DFT results

Formula, Case, Method, Remark, Energy separation from the monolayer WSe2 VBM up to the (0/-1) transition level [eV]
Se vacancy near the interface of amorphous HfO2 on monolayer WSe2, "1.6 Å into the monolayer WSe2 from interface 1, at a site bonded to 3 W", TASK, one site in one model; the same calculation in HSE06 missed its lab check, 1.14